Simulation summary

Within HSE06, the (110) facet of chalcopyrite Ga₀.₅Al₀.₅N (outermost layer GaAlN₂, subsurface GaAlN₂, from the bulk band edges) is found to have an E_vac − E_CBM of 2.48 eV. Within r2SCAN, the (201) facet of orthorhombic Mg₂PdO₄ (Cmmm) (outermost layer O, subsurface Mg₂PdO₂, from the bulk band edges) is found to have an E_vac − E_CBM of 4.05 eV. Within r2SCAN, the (101) facet of tetragonal BaPr₂ZnO₅ (I4/mcm) (outermost layer half a layer of O, subsurface Pr, from the bulk band edges) (remark: 4f levels left out) is found to have an E_vac − E_CBM of 1.97 eV. The (011) facet of triclinic Sr₃Ge₂B₆O₁₆ (P-1) (outermost layer O, subsurface SrO, from the bulk band edges) was studied in HSE06, where its E_vac − E_CBM equals 1.29 eV.